{"formula": "gaseous Fe(NO)2", "case": "name: dinitrosyliron", "xc": "ωB97M-V//ωB97X-D3(BJ)", "remark": "spin-contaminated", "Fe 3d weight in the excess-electron MO of the relaxed anion [%]": 54, "Fe 4s weight in the excess-electron MO of the relaxed anion [%]": 44}